Computed values

When a recoiling C atom in SiC [P63mc] (4H polytype, on one of the polytype's inequivalent sites, bonded to 4 Si, 192-atom cell at 0 K, kicked along [0.01 0.04 -0.05 1], 69° from pointing at a bonded neighbour, on a line that passes 0.1 Å from the Si atom 3.1 Å ahead, one trajectory after a recoil of 67.5 eV) is calculated with r²SCAN (remark: not checked against measurements), the potential energy over the perfect crystal's (at the trajectory's highest frame) is 51.58 eV. When the Te PKA in Sb₂Te₃ (tetradymite structure, recoil atom with 3 Sb bonds, 140-atom supercell at 0 K, r2SCAN+rVV10 equilibrium lattice, kicked along [-1 0.34 0.66 -0.45], 100° off the nearest bond, line of flight 1.7 Å from the Te atom 3.5 Å ahead, one trajectory, recoil energy 17.2 eV) is calculated with r2SCAN molecular dynamics, the potential energy over the perfect crystal's (at 881.63 fs) is 6.42 eV.